{"formula": "tetragonal K2NiO2", "sg": "I4/mmm", "case": "-3.6% equibiaxial strain in (001), other strain components zero", "xc": "PBEsol", "total magnetic moment per atom [μ_B/atom]": 0.4}
{"formula": "breithauptite (NiSb)", "sg": "P63/mmc", "xc": "LDA", "lowest ω_opt(Γ) (< 0 if imaginary) [1/cm]": 137.5}